Calculated properties

| Formula | Case | Functional | Remark | Mean length of the stretching bonds [Å] |
|---|---|---|---|---|
| Si(100)-(2×1), with one NH2 and one H on each dimer, and every NH2 on the same side of the row | band of the symmetric N-H stretch of NH2 bonded to Si (one mode per cell) at the reacting site after the step N-H* + SiMe3(NMe2) → N-SiMe3* + HNMe2, 1.2 nm² cell | rev-vdW-DF2 | the product may have lower forms | 1.025 |